{"compound": "MgO", "space_group": "Fm-3m", "system": "Sc on Mg's site next to Sc on Mg's site, in its lowest form at each charge", "method": "DD-r2SCAN", "remark": "the supercell may bias an open shell's anisotropy; not checked against measurements", "min eig(P_ij), elastic dipole tensor, q = +1, E_F − E_VBM = 0 (positive for expansion) [eV]": 8.7, "intermediate principal double-force moment of the defect (elastic dipole, positive = expansive), charge +1, Fermi level at the top of the valence band [eV]": 10.6, "elastic dipole tensor, max. principal value (q = +1, E_F at VBM, > 0 for expansion) [eV]": 14.5}
{"compound": "wurtzite gallium(III) nitride", "space_group": "No. 186", "system": "S-H pair (S_{N}–H_{i}), charge-state-specific ground-state geometry", "method": "DD-r2SCAN", "remark": "not checked against measurements", "lowest principal elastic dipole moment at charge 0 (positive sign: defect expands the lattice) [eV]": 19.7, "median of the three elastic dipole tensor eigenvalues for the defect with charge 0 (positive when the crystal tends to expand) [eV]": 20.2, "elastic dipole tensor, max. principal value (q = 0, > 0 for expansion) [eV]": 22.8}
{"compound": "baddeleyite (zirconium oxide)", "system": "Ca-Nb pair (Ca_{Zr}–Nb_{Zr}), charge-state-specific ground-state geometry", "method": "DD-r2SCAN", "remark": "the pair may not be bound; the supercell may bias an open shell's anisotropy; not checked against measurements", "min eig(P_ij), elastic dipole tensor, q = -3, E_F − E_VBM = 0 (positive for expansion) [eV]": 7.6, "intermediate principal double-force moment of the defect (elastic dipole, positive = expansive), charge -3, Fermi level at the top of the valence band [eV]": 11.0, "elastic dipole tensor, max. principal value (q = -3, E_F at VBM, > 0 for expansion) [eV]": 23.2}
{"compound": "monoclinic HfO2", "space_group": "P21/c", "system": "In on Hf's site next to Ti on Hf's site, in its lowest form at each charge", "method": "HSE06", "remark": "the pair may not be bound; the supercell may bias an open shell's anisotropy; not checked against measurements", "min eig(P_ij), elastic dipole tensor, q = -2, E_F − E_VBM = 0 (positive for expansion) [eV]": -0.8, "intermediate principal double-force moment of the defect (elastic dipole, positive = expansive), charge -2, Fermi level at the top of the valence band [eV]": 0.7, "elastic dipole tensor, max. principal value (q = -2, E_F at VBM, > 0 for expansion) [eV]": 8.5}